Computed values

Compound & Space group & System & Theory & Calculated minimum direct band gap [eV] & measured \\
\hline
AsPSe₃ & C2/m & - & DFT-LDA & 0.306 & - \\
SnCSi6 & P-42m & -0.5% biaxial strain in the (001) plane & LAK & 0.440 & - \\
In2Ga3As3P2 & R3m & - & MS2 & 0.970 & - \\
ordered In₀.₅Al₀.₅N & P3m1 & +1% biaxial strain in the (0001) plane, other dimensions held & GW (G₀W₀@PBEsol) & 1.890 & In0.5Al0.5N (alloy, wurtzite, P63mc): optical gap = 2.56 eV (film, sputtered on sapphire, degenerate n-type 10^20-10^21 cm-3, Burstein-Moss shifted) \\